Computed values

compound  symmetry  method  remark  result
CaZn$_3$(CO$_3$)$_4$  R32, #155  r2SCAN meta-GGA  has imaginary modes; without LO-TO splitting  highest-frequency Γ mode without LO–TO splitting 1486 1/cm
Zr$_2$RuPtSb$_2$  I-42d, #122  r2SCAN meta-GGA  signs depend on the cell's orientation  NLO coefficient d14 50.2 pm/V